* one Pb atom on suspended single-layer 1H-WS2 with one O substituting for S on the upper side: HSE06+rVV10 on r2SCAN+rVV10 geometries (remark: the same calculation in r2SCAN+rVV10 missed its lab check) E_sheet + E_free atom − E_sheet+atom at the most stable site 1.00 eV, relative energy of the permeation transition state (reference: isolated atom) 6.39 eV, energy of the lowest-energy site referenced to the adatom on the pristine sheet -0.05 eV, energy relative to an adatom on the pristine sheet at the transition state for passing through 7.33 eV
* 4H-silicon carbide, platinum interstitial defect, polytype 4H, charge state 0: HSE06 (remark: from a small supercell, whose images affect the defect strongly) Pt–Si distance (4th nearest Si atom) 2.49 Å, k_stretch(Pt–Si) for the 4th nearest Si 4.7 eV/Å²
* HfB2 (P6/mmm), Rh migration by the interstitial mechanism: PBEsol on r2SCAN geometries (remark: not checked against measurements) migration barrier within the (001) plane 2.82 eV, upper-bound activation energy for migration in three dimensions 3.53 eV, true interstitial energy above the ground-state configuration on a host lattice site 2.53 eV, interstitial migration energy Em along a path that never takes a substitutional site 0.30 eV
* amorphous In-Ga-Zn oxide (In:Ga:Zn = 1:1:2), O atom (neighbours Ga at 1.85 Å (which has 4 O), Zn at 1.92 Å (5 O), In at 2.04 Å (5 O); 3.28 Å from the defect) at an O vacancy (charge 0; the missing O was bonded to 1 In, 1 Ga and 2 Zn; nearest metals Ga at 1.6 Å, In at 1.6 Å, Zn at 2.7 Å, Zn at 2.9 Å and Ga at 3.1 Å): r2SCAN (remark: not checked against measurements; a learned potential made the glass; with the core hole its sign may differ) O 1s binding energy shift in the initial-state approximation, relative to the O mean in the pristine film -0.28 eV, O 1s binding energy shift without final-state effects, relative to the same atom in the absence of the defect -0.46 eV